Compound  Symmetry  System  Theory  Remark  Result
gaseous Ga(SMe)  -  name: (methanethiolato)gallium  ωB97M-V//ωB97X-D3(BJ)  not checked against measurements  adiabatic electron affinity 0.25 eV
Σ5 (110)/(7-10)[001] asymmetric tilt grain boundary in bcc Ta  -  -  r2SCAN meta-GGA  this method missed its lab check; may depend on the cell's size  grain boundary energy 1.59 J/m²; excess volume per area 0.21 Å
cation-deficient wurtzite AlN with 4.17% of cation sites vacant to compensate Zr on 12.5% of cation sites  -  unstressed single-domain crystal, disorder represented by a single Al₄₀Zr₆N₄₈ quasirandom cell  DFT-LDA  the same calculation in r2SCAN+rVV10 missed its lab check  piezoelectric constant d33 14.3 pm/V; piezoelectric constant d31 -4.8 pm/V; piezoelectric constant d15 -2.9 pm/V; piezoelectric constant d33,f of a clamped film (along c) 9.88 pm/V
B-substituted wurtzite GaN (8.33% cation-site substitution)  -  (0001) film, +3% biaxial strain, Ga₄₄B₄N₄₈ SQS cell, homogeneous polarization switching via the h-BN-like structure  DFT (PBEsol)  the same calculation in r2SCAN+rVV10 missed its lab check; real films switch at far lower fields  intrinsic coercive field from the path's steepest slope (forward) 33.9 MV/cm; intrinsic coercive field from the path's steepest slope (backward) 33.9 MV/cm
beta-Ga₂O₃  C2/m, No. 12  O-site C, charge +1, spin 1/2, on the O site with 3 Ga at a mean 1.87 Å, about Cs symmetry, nucleus: Ga with 5 O at 1.91 to 2.10 Å and 1 C at 2.27 Å, 2.27 Å from the atom with the most spin  HSE06 hybrid DFT  this charge is never the stable one; the sign means little, as η is near 1  quadrupole coupling eQVzz/h of ⁶⁹Ga 11.7 MHz; field-gradient asymmetry η 1
gas-phase reaction HfCpCl3 + SiH(OSiH3)3 → HfHCpCl2 + SiCl(OSiH3)3  -  second reactant: a molecular model of a hydride; surface modeled: silica  r²SCAN-D4//ωB97X-D3(BJ)  not checked against measurements; the saddle lies below the separated products; another of the model's groups binds in the highest saddle, which may lie too low  activation enthalpy at 298 K (from separated reactants, singlet path) 68.9 kJ/mol
O2 adsorbed on Ru(0001) precovered with 1.3 dmpd per nm²  -  1.59 nm² cell, dmpd: 2,4-dimethylpentadienyl  r²SCAN+rVV10//rev-vdW-DF2  the same calculation in rev-vdW-DF2 missed its lab check on clean surfaces; an adsorbed state may be short-lived; only a state on top of the layer, and a chemisorbed one may have been missed  adsorption energy (negative if bound) -0.18 eV
AlH(CH3) adsorbed on Al/Sc-terminated Al3Sc(111)  -  -  RPBE//rev-vdW-DF2  the same calculation in rev-vdW-DF2 missed its lab check; some starts fell apart, so it may be short-lived  formation energy (against Al(s) and CH4(g)) 0.06 eV
Al+Ta co-substituted HfO₂ with the tetragonal P42/nmc structure (cation-site fractions: 6.25% Al, 6.25% Ta)  -  cell and ions relaxed to zero stress, single Hf₂₈Al₂Ta₂O₆₄ SQS cell  r²SCAN+rVV10  the tetragonal cell is distorted, and is tetragonal only on average  volume per cation site 33.21 Å³
the reaction SiH4* + Cl* → SiH3* + HCl* on Si-terminated hexagonal MoSi2(10-11)  -  -  RPBE//rev-vdW-DF2  -  activation barrier from the separately adsorbed reactants 1.70 eV
dissociation of adsorbed CN into C and N adatoms on the Si-terminated CoSi₂(111) surface  -  -  r²SCAN+rVV10//rev-vdW-DF2  the same calculation in rev-vdW-DF2 missed its lab check; a much lower path may exist  activation barrier from the adsorbed reactant 2.52 eV
CH₃CH₂CHC_ads on cobalt (0001)  -  -  rev-vdW-DF2  this method missed its lab check  formation energy (against CH4(g) and H2(g)) 2.96 eV